{"formula": "Rh2Co", "sg": "C2/m, #12", "case": "[010] axis strained by +1.5%, remaining dimensions unchanged", "xc": "GGA-PBEsol", "mean distance to the nearest neighbour [Å]": 2.561, "shortest distance from Rh to its first shell of neighbours [Å]": 2.550, "longest distance from Rh to its first shell of neighbours [Å]": 2.704}
{"formula": "Rb2K2AgAuP2", "sg": "Pm", "case": "+1.5% biaxial strain in the (010) plane, other dimensions held", "xc": "WC", "computed band gap [eV]": 1.03}
{"formula": "C6H8N2O2", "sg": "P21/c", "case": "-1.2% biaxial strain in the (001) plane", "xc": "optB88-vdW", "hole mass (harmonic mean over directions) [m_e]": 2.996}
{"formula": "PtIn2SnO6", "sg": "R3", "xc": "HSE06", "volume [Å³/atom]": 12.7}
{"formula": "HfCrAl6", "sg": "P4/mmm, #123", "case": "parallel spin configuration", "xc": "LDA", "density of states within about 0.4 eV of the Fermi level [states/eV per atom]": 0.457, "spin polarisation near the Fermi level [%]": 15.19, "largest spin moment on one atom [μB]": 1.579}
{"formula": "V3Fe4Ga", "sg": "Pmmm", "xc": "rVV10", "magnetocrystalline anisotropy per volume (positive for an easy axis) [MJ/m³]": -0.072, "orbital moment of the most magnetic element [μB]": 0.009, "Poisson's ratio (Hill average)": 0.322, "longitudinal speed of sound in a polycrystal [km/s]": 6.529, "transverse speed of sound in a polycrystal [km/s]": 3.345, "elastic Debye temperature [K]": 487.6}
{"formula": "Cu2CdSnSeTe3", "sg": "Cm, #8", "xc": "HSE06", "computed smallest direct gap [eV]": 0.618}
{"formula": "BaOsF6", "sg": "R-3m, #166", "xc": "LDA", "largest spin moment on one atom [μB]": 1.537}
{"formula": "MgCd8", "sg": "I4/mmm, #139", "xc": "r²SCAN", "density [g/cm³]": 7.932, "mean distance to the nearest neighbour [Å]": 3.113, "lattice constant a [Å]": 9.379, "lattice constant c [Å]": 4.396, "mean distance from the Cd site to its 12 nearest neighbours [Å]": 3.121}
{"formula": "In3Ga2As3Sb2", "sg": "I-4m2, #119", "case": "[100] axis strained by -2.4%, remaining dimensions unchanged", "xc": "GGA-PBEsol", "energy relative to the unstrained cell [meV/atom]": 5.151, "uniaxial stress, positive in tension [GPa]": -2.428}
{"formula": "IGZO (InGaZnO4)", "sg": "R3m, #160", "case": "biaxial ε∥ = +3%, (11-20) plane", "xc": "PET-OMat-S (machine-learned potential)", "volume [Å³/atom]": 12.6}
{"formula": "TaPtS2Se2", "sg": "P2/m, #10", "xc": "r2SCAN+D3(BJ)", "lattice constant a [Å]": 5.793, "lattice constant b [Å]": 3.579, "lattice constant c [Å]": 6.097, "density [g/cm³]": 7.856, "mean distance to the nearest neighbour [Å]": 2.467, "β of the conventional cell [°]": 90.47}
{"formula": "Sr2ZrTaO6", "sg": "Fm-3m, #225", "case": "[110] axis strained by -1.5%, remaining dimensions unchanged", "xc": "HSE12s", "density of states within about 0.2 eV of the Fermi level [states/eV per atom]": 0.178}
{"formula": "Hf5RhNi4", "sg": "P4/mmm", "xc": "r2SCAN-L", "density of states within about 0.2 eV of the Fermi level [states/eV per atom]": 0.864}
{"formula": "InGa2", "sg": "I4/mmm", "case": "+3% biaxial strain in the (001) plane", "xc": "PET-OMat-S (machine-learned potential)", "volume [Å³/atom]": 22.6}
{"formula": "YUBi2", "sg": "P4/mmm, #123", "xc": "GGA-PBEsol", "density of states within about 0.2 eV of the Fermi level [states/eV per atom]": 2.191, "mean Fermi velocity [10⁵ m/s]": 0.932, "spin polarisation near the Fermi level [%]": 89.26, "shear modulus (Hill average) [GPa]": 18.08, "Young's modulus (Hill average) [GPa]": 49.58, "elastic constant C11 [GPa]": 92.43}